Calculations on a Fe(001) slab (Fm-3m, no. 225) (9.1 Å film) with DFT (PBE) (remark: doubtful) yield a net spin moment of 1.55 μB/atom.
With DFT (PBEsol), we obtain for Fe2PtNi9 (Cmmm) a net spin moment of 0.94 μB/atom.
With DFT (PBE), we obtain for Ti2V2Mn2FeCo (P4mm) a net spin moment of 0.09 μB/atom.
With r²SCAN+rVV10, we obtain for the (111) surface of L12 AlFe3 (Pm-3m) (8.3 Å film) a net spin moment of 1.86 μB/atom.
With DFT (r2SCAN), we obtain for a slab model of the (110) surface of CoNiAl<sub>2</sub> (about 10 Å thick, with Cu for the outermost Al) a net spin moment of 0.29 μB/atom.
In experiments on FeCo (Pm-3m), the saturation moment per atom is 2.5 μB (0 K). With DFT (PBE), we obtain for FeCo (Cmmm, no. 65) a net spin moment of 2.19 μB/atom.
Calculations on GdVO4 (I41/amd) with LAK yield a net spin moment of 1.17 μB/atom.
Calculations on a Cr<sub>2</sub>Te<sub>3</sub>(11-20) slab (R-3, no. 148) (6.8 Å film) with DFT (PBEsol) yield a net spin moment of 1.20 μB/atom.
With LDA (VWN), we obtain for a TiAg<sub>3</sub>(111) slab (Pm-3m, no. 221) (4.7 Å film) a net spin moment of 0.32 μB/atom.
With DFT (PBE), we obtain for L11 NiCu a net spin moment of 0.06 μB/atom.
With DFT (PBE), we obtain for the (001) surface plane of eta carbide (Fe<sub>2</sub>C) (7.0 Å film) a net spin moment of 1.20 μB/atom.
With DFT (PBEsol), we obtain for TiNbO<sub>4</sub> (I-4m2, no. 119) a net spin moment of 0.09 μB/atom.